We ran r²SCAN on ZrRhSb [F4̄3m, no. 216] and found that its density is 8.39 g/cm3, its decomposition energy ΔE_d (compound minus competing phases) is -315 meV/atom and its cohesive energy per atom is 5.68 eV per atom.

When ZrAsS [Immm, no. 71] is calculated with r2SCAN+rVV10, the density is 5.73 g/cm3, the decomposition energy ΔE_d (compound minus competing phases) is -54 meV/atom, the cohesive energy per atom is 5.49 eV per atom and the density of states at the Fermi level is 0.19 per eV per atom.

We ran r²SCAN on La₄ScTe₅ [R3̄m, no. 166] and found that its density is 6.35 g/cm3, its decomposition energy ΔE_d (compound minus competing phases) is 30 meV/atom, its cohesive energy per atom is 4.82 eV per atom and its density of states at the Fermi level is 0.72 per eV per atom.

We ran r²SCAN on NaNbN2 [R-3m] and found that its density is 5.02 g/cm3, its decomposition energy ΔE_d (compound minus competing phases) is 12 meV/atom and its cohesive energy per atom is 5.26 eV per atom.

Experiment gives Sn (Fd-3m) a density of 5.75 g/cm³ (gray tin) and a cohesive energy of 3.12 eV per atom (α). We ran r2SCAN+rVV10 on α-Sn [Fd-3m] and found that its density is 5.66 g/cm3, its decomposition energy ΔE_d (compound minus competing phases) is 0 meV/atom, its cohesive energy per atom is 3.47 eV per atom and its density of states at the Fermi level is 0.01 per eV per atom.

We ran r²SCAN on ZrAu₂Cd [Fm3̄m, no. 225] and found that its density is 13.04 g/cm3, its decomposition energy ΔE_d (compound minus competing phases) is -24 meV/atom, its cohesive energy per atom is 3.89 eV per atom and its density of states at the Fermi level is 0.39 per eV per atom.

When Sn16(AsF3)(BF4)7F25 [Cm] is calculated with r2SCAN+rVV10, the density is 4.20 g/cm3, the decomposition energy ΔE_d (compound minus competing phases) is 18 meV/atom and the cohesive energy per atom is 4.58 eV per atom.

When MnP-type MoAs [Pnma, no. 62] is calculated with GGA-PBEsol, the density is 8.95 g/cm3, the decomposition energy ΔE_d (compound minus competing phases) is 35 meV/atom and the density of states at the Fermi level is 0.55 per eV per atom.

When SrIF [P4/nmm, no. 129] is calculated with r2SCAN+rVV10, the density is 4.90 g/cm3, the decomposition energy ΔE_d (compound minus competing phases) is -61 meV/atom and the cohesive energy per atom is 4.60 eV per atom.

We ran r²SCAN on RhCu₃ [I4/mmm, no. 139] and found that its density is 10.00 g/cm3, its decomposition energy ΔE_d (compound minus competing phases) is 40 meV/atom and its density of states at the Fermi level is 0.51 per eV per atom.

When YNiSi [Pnma] is calculated with r²SCAN, the density is 5.73 g/cm3, the decomposition energy ΔE_d (compound minus competing phases) is 10 meV/atom, the cohesive energy per atom is 5.31 eV per atom and the density of states at the Fermi level is 0.55 per eV per atom.

When Sb₂TeSe₂ [R3̄m, no. 166] is calculated with r2SCAN+D4, the density is 6.02 g/cm3 and the decomposition energy ΔE_d (compound minus competing phases) is 48 meV/atom.